We ran r2SCAN+SOC on ordered In0.5Ga0.5O (R-3m) (remark: The undoped crystal's own electrons and holes change the coefficient by 10 μV/K or more up to 10¹⁹ per cm³ at 300 K, up to 10²⁰ at 600 K and up to 10²⁰ at 900 K, and the second set's often at heavier doping and lower temperature too. Those values hang on the overlap, and on giving electrons and holes the same relaxation time. r2SCAN can close a real gap. HSE06 gives these bands a gap of 0.05 eV) and found that its intrinsic Seebeck coefficient at 300 K with DOS scattering is 99 uV/K, its intrinsic Seebeck coefficient at 600 K with DOS scattering is 87 uV/K and its intrinsic Seebeck coefficient at 900 K with DOS scattering is 77 uV/K.
We ran r2SCAN+SOC on Ba2RhTeO6 (R-3m) (remark: The undoped crystal's own electrons and holes change the coefficient by 10 μV/K or more up to 10¹⁸ per cm³ at 900 K, and the second set's often at heavier doping and lower temperature too. Those values hang on the gap, and on giving electrons and holes the same relaxation time. r2SCAN usually makes a gap too narrow. HSE06 gives these bands a gap of 1.47 eV) and found that its intrinsic Seebeck coefficient at 600 K with DOS scattering is 696 uV/K and its intrinsic Seebeck coefficient at 900 K with DOS scattering is 467 uV/K.